{"compound": "Al-Cu compound AlCu", "space_group": "P21/m, No. 11", "system": "Al_Cu× center (12-fold site), 32-atom cell, Cu-rich", "method": "PBEsol", "formation energy E_f [eV]": 0.94}
{"compound": "ordered W0.5Mo0.5Se1.5Te0.5", "space_group": "P3m1, No. 156", "system": "W_Te× center, 24-atom cell, from the pure elements", "method": "LDA", "remark": "doubtful: it includes the strain energy of another functional's geometry", "formation energy E_f [eV]": 4.96}
{"compound": "ordered In0.5Al0.5As0.5Sb0.5", "space_group": "R3m, No. 160", "system": "In_As× center, 28-atom cell, from the pure elements", "method": "PBE", "formation energy E_f [eV]": 2.34}
{"compound": "mercury barium copper oxide HgBa2CuO4", "space_group": "P4/mmm, No. 123", "system": "V_O× center (5-fold site), 32-atom cell, from the pure elements", "method": "PBEsol", "formation energy E_f [eV]": 2.24}